First-principles data

Compound & System & Method & Remark & Harm. freq. [cm-1] \\
\hline
amorphous SiO2 with 4.1 OH/nm² & band of the symmetric Si-Cl stretch of Cl bonded to Si (one mode per cell) at the reacting site before the step O-H* + O-SiCl3* → (O)2SiCl2* + HCl (earlier: SiCl4 binds at O-H and loses Cl as HCl), 1.5 nm² cell & rev-vdW-DF2 & such values missed their lab check in r2SCAN+rVV10; one small patch, and a learned potential made the glass; less sure, as it couples to atoms that were held & 439 \\